Q: What does WC give for Co7PtPd6 in P4/mmm, no. 123 (pressurized to 16 GPa)?
A: The net moment is 1.06 μB/atom.